Calculated properties

With ωB97M-V//ωB97X-D3(BJ), we obtain for gaseous MgEt2 (name: diethylmagnesium) a Mg 3s share of the extra electron's orbital in the relaxed anion of 40 %, a C 2p share of the extra electron's orbital in the relaxed anion of 11 %, a C 2s share of the extra electron's orbital in the relaxed anion of 6 %, a share of the extra electron's orbital in the relaxed anion that lies outside the free atoms' occupied shells of 43 % and a root-mean-square radius of the extra electron's orbital in the relaxed anion of 3.2 Å.
Calculations on wurtzite AlN co-doped with Ca (12.5% of cation sites) and Ge (12.5% of cation sites) (zero stress, one Al36Ca6Ge6N48 SQS supercell, coherent switching path through the planar layered-hexagonal structure) with r²SCAN+rVV10 yield a volume per cation site (at the transition state) of 21.16 Å³, a c/a ratio (at the transition state) of 1.273 and a computed band gap (at the transition state) of 2.1 eV.
Calculations on H interstitial near the amorphous HfO2/amorphous SiO2 interface (0.4 Å deep in the amorphous SiO2 measured from interface #2, number of bonds: 1 to O for charge +1 e, 1 to Si for charge -1 e) with HISS (remark: one site in one model; shallow levels aren't counted; its depth differs with its charge) yield a stable charge with the Fermi level at the VBM of amorphous HfO2 of 1 e and a stable charge with the Fermi level at the CBM of amorphous HfO2 of -1 e.
Calculations on gaseous SnCl2 (name: tin dichloride) with ωB97X-D3(BJ) yield a Sn-Cl distance (center to ligand) of 2.349 Å and a Cl-Sn-Cl angle of 98 degrees.
Calculations on XeF2 adsorbate on a bare m-ZrO2(-111) slab (non-dissociative adsorption, θ = 0.75 nm⁻²) with RPBE-D3//r²SCAN+rVV10 (remark: not checked against measurements; at best metastable, as a reacted form is lower in r2SCAN+rVV10) yield an adsorption energy (negative if bound) of -0.59 eV.
With RPBE ΔSCF on r²SCAN+rVV10 geometries, we obtain for a C atom (in C5H9N2, which has no bond to the surface; bonded to H and 2 N) of reacted 1,3-dimethylimidazol-2-ylidene (turned into C5H9N2 (with H from the slab, with no bond to the surface)) on Ru(0001) fully covered with fcc-site H (θ = 0.99 nm⁻²) (remark: not checked against measurements; other products may be lower; a charge-transfer final state, so the main line may lie higher) a core-level C 1s binding-energy shift (relative to C bonded to 2 N in gaseous IMe, after adding the adsorbate-free surface's work function) of 1.70 eV.
Calculations on the gas-phase reaction Rh(OAc)3 → Rh(OAc)2 + OAc with r²SCAN-D4//PBE0-D3(BJ) (remark: not checked against measurements; the program warned about an electronic state) yield a bond dissociation enthalpy at 298 K of 301.3 kJ/mol.
With DFT (r2SCAN), we obtain for an In atom (bonded to 5 O; 3.25 Å from the defect) at interstitial H (charge -1; as H on metal; nearest metals Zn at 1.6 Å, Zn at 1.7 Å, Zn at 2.9 Å, Zn at 3.1 Å and In at 3.3 Å) in amorphous InGaZnO4 of low density (5.53 g/cm³) (remark: such values missed their lab check, which had only other elements; a learned potential made the glass; usually not the lowest form at this charge) a quadrupole coupling C_Q of ¹¹⁵In of 141 MHz and a field-gradient asymmetry η of 0.56.
With scalar-relativistic r²SCAN, we obtain for an isolated pair of neutral Co and Zr atoms (lowest electronic state found, positive if the Zr end is positive) a dipole moment (1.2 Å apart) of 2.56 D, a dipole moment (1.3 Å apart) of 2.57 D, a dipole moment (1.4 Å apart) of 1.60 D, a dipole moment (1.5 Å apart) of 1.72 D, a dipole moment (1.6 Å apart) of 1.80 D and a dipole moment (1.8 Å apart) of 1.95 D.
With DFT (r2SCAN), we obtain for Fe on Ga's site next to a vacancy of Ga in wurtzite GaN (space group P63mc) (in the lowest form on its migration path) (remark: a rival form or path lies close; the supercell may bias an open shell's anisotropy; not checked against measurements) a lowest principal value of the elastic dipole (positive if it expands the crystal) (charge -3, Fermi level at the valence band top) of 4.0 eV, a middle principal value of the elastic dipole (positive if it expands the crystal) (charge -3, Fermi level at the valence band top) of 4.7 eV and a highest principal value of the elastic dipole (positive if it expands the crystal) (charge -3, Fermi level at the valence band top) of 9.7 eV.
Calculations on CCHCH2CHCCCH2CO* → CH2CCCHCH2CHC* + CO* on Ir(111) with harmonic transition-state theory on optB88-vdW//rev-vdW-DF2 (remark: the same calculation in rev-vdW-DF2 missed its lab check on barriers) yield a log10 of the forward rate constant in s⁻¹ (200 °C) of 6.0, a log10 of the forward rate constant in s⁻¹ (300 °C) of 7.4, a log10 of the forward rate constant in s⁻¹ (400 °C) of 8.4 and a log10 of the backward rate constant in s⁻¹ (300 °C, per site at unit coverages) of 1.9.
Calculations on the reaction Ti(cyclo[CCHCHCHCH])(N(CH3)2)3* → Ti(N(CH3)2)3* + cyclo[CCHCHCHCH]* on Si-terminated C49-TiSi2(021) (axes a < c < b) with r²SCAN+rVV10//rev-vdW-DF2 (remark: the same calculation in rev-vdW-DF2 missed its lab check) yield an activation barrier from the adsorbed reactant of 0.90 eV.
Calculations on TaCl5(ads) on clean Rh(111) (non-dissociative adsorption, θ = 1.01 nm⁻²) with r²SCAN+rVV10 yield a deformation energy of the surface of 0.40 eV, a deformation energy of the adsorbate of 2.68 eV, an interaction energy of the deformed adsorbate and surface of -6.65 eV, a nonlocal dispersion term of the adsorption energy of -0.97 eV, a zero-point energy change on adsorption of 0.01 eV and a highest harmonic wavenumber of the adsorbate of 341 cm-1.
Calculations on an O atom (bonded to H and C, and to Ge of the surface) of intact adsorbed MeOH on bare Ge(100) in the p(2×2) buckled-dimer reconstruction (θ = 0.78 nm⁻²) with HSE06 ΔSCF on r²SCAN+rVV10 geometries (remark: less sure, as electrons probably drifted into a level that the hole pulls down) yield a core-level O 1s binding energy (from the vacuum level of the adsorbate-free surface, calibrated to one measured line) of 538.94 eV.
With scalar-relativistic r²SCAN, we obtain for an isolated pair of neutral Pd and La atoms (lowest electronic state found, head-on collision, by centre-of-mass energy) (remark: not checked against measurements) a distance of closest approach (at 300 eV) of 0.972 Å, a distance of closest approach (at 1000 eV) of 0.722 Å and a distance of closest approach (at 3000 eV) of 0.524 Å.
Calculations on the band of the bend of OH bonded to two Al (one mode per cell) at the reacting site before the step O-MoF5* + H2O → O-MoF4(OH)* + HF (earlier: MoF6 binds at O-H and loses F as HF) on α-Al2O3(0001) (hydroxylated, bridging OH: 15.3 nm⁻²) (cell area 1.4 nm²) with DFT (PBEsol) (remark: such values missed their lab check in r2SCAN+rVV10; less sure, as it couples to atoms that were held) yield a harmonic wavenumber of 867 cm-1.
With r²SCAN+rVV10, we obtain for charge-compensated Gd/Sc co-doped polar orthorhombic HfO2 (Pca2_1) with Gd on 3.12% and Sc on 3.12% of cation sites and vacancies on 1.56% of O sites (stress-free, one Hf30GdScO63 SQS, homogeneous ferroelectric reversal along the tetragonal-mediated path) (remark: this method missed its lab check; real films switch at far lower fields) an intrinsic coercive field from the path's steepest slope (forward) of 15.8 MV/cm and an intrinsic coercive field from the path's steepest slope (backward) of 14.5 MV/cm.
Calculations on a C-site vacancy next to Si-site Ge in 4H-SiC (space group P6_3mc, no. 186) (4H, q = +2, sites: C (4 Si at 1.89 Å) and Si (4 C at 1.89–1.90 Å)) with DFT (r2SCAN) (remark: such values missed their lab check; the frozen core may make Si's shifts 10 to 20% too large) yield an initial-state Si 2p binding-energy shift from the perfect crystal (mean over 2 atoms 2.5 Å from the defect's centre) of 1.42 eV and an initial-state Si 2p binding-energy shift from the perfect crystal (one atom 2.6 Å from the defect's centre) of 1.53 eV.
Calculations on N in an interstitial position in Si (charge-neutral, 1 unpaired spin) with PBEsol (partly with r²SCAN force constants) + T-matrix and Boltzmann transport (remark: the same calculation in r2SCAN missed its lab check; leaves out scattering by the defect's spin or reorientation; from a small supercell, whose images affect the defect strongly) yield a threshold defect concentration (lowering the lattice thermal conductivity at 300 K by 10%) of 7.4e+18 cm⁻³ and a threshold defect concentration (lowering the lattice thermal conductivity at 300 K by 50%) of 1.6e+20 cm⁻³.
Calculations on the Zn-O bond-breaking reaction between HBr and Zn(OH)(H2O)2-OZn(OH)(H2O)2 in water (model cluster for oxides of In, Ga, Zn or Sn, including IGZO and ITO) (explicit solvation by 3 extra waters, 1 molar etchant in preassociated form, bond from metal to entering group formed first) with ωB97M-V/SMD//B3LYP-D4 (remark: this method missed its lab check; includes the metal's uptake of water; the metal may hold too few waters; forms with a further bridge, which can be much lower, were left out) yield a Gibbs energy of the reactant complex relative to the separated reactants (25 °C) of -63.4 kJ/mol, a Gibbs energy of the first transition state relative to the separated reactants (Zn-Br forms and Zn-O breaks, 25 °C) of -49.7 kJ/mol, a Gibbs energy of the intermediate relative to the separated reactants (with the bond whole and a new group other than water on the metal, 25 °C) of -87.3 kJ/mol, a Gibbs energy of the second transition state relative to the separated reactants (Zn-O forms and Zn-O breaks, 25 °C) of -50.4 kJ/mol and a Gibbs energy of the product complex relative to the separated reactants (25 °C) of -74.4 kJ/mol.
With PBEsol (partly with r²SCAN force constants) + T-matrix and Boltzmann transport, we obtain for Si-site Ge in β-Si3N4 (neutral, defect concentration 1 × 10²⁰ cm⁻³) (remark: the same calculation in r2SCAN missed its lab check; this method makes the pure crystal's conductivity far too high) a lattice thermal conductivity at 300 K (perpendicular to c) of 68.7 W/(m K) and a lattice thermal conductivity at 300 K (along c) of 129 W/(m K).
Calculations on a Ga atom (neighbours O at 1.80, 1.81 and 1.83 Å; nearest metal In at 2.79 Å; 1.89 Å from the defect) with the most spin in its sphere at an O vacancy (charge +1; the missing O was bonded to 1 In, 1 Ga and 1 Zn; nearest metals Ga at 1.9 Å, In at 2.1 Å, Zn at 2.1 Å, Zn at 3.4 Å and Ga at 3.5 Å) in amorphous phase of In-Ga-Zn-O with 1:2:1 cation stoichiometry with DFT (r2SCAN) (remark: a learned potential made the glass; this form is never the stable one in HSE06) yield a net s spin on the atom (in its PAW sphere) of 0.045 electrons, a net p spin on the atom (in its PAW sphere) of 0.066 electrons and a net d spin on the atom (in its PAW sphere) of 0.013 electrons.
Calculations on a rearranged form of bare monoclinic HfO2(001) (1.05 nm² surface cell) with r²SCAN+rVV10 yield a highest occupied level of the slab's upper half (relative to vacuum) of -8.09 eV and a lowest unoccupied level of the slab's upper half (relative to vacuum) of -3.24 eV.
With harmonic transition-state theory on r²SCAN+rVV10//rev-vdW-DF2, we obtain for the reaction WO(OH)* → WO* + OH* on Si-terminated tetragonal WSi2(112) (remark: the same calculation in rev-vdW-DF2 missed its lab check on barriers) a log10 of the forward rate constant in s⁻¹ (200 °C) of 6.7, a log10 of the forward rate constant in s⁻¹ (300 °C) of 7.7, a log10 of the forward rate constant in s⁻¹ (400 °C) of 8.4 and a log10 of the backward rate constant in s⁻¹ (300 °C, per site at unit coverages) of 6.0.